## K₂Cu₂Pt₃S₈ in C2/m
r2SCAN results
volume: 22.3 Å³ per atom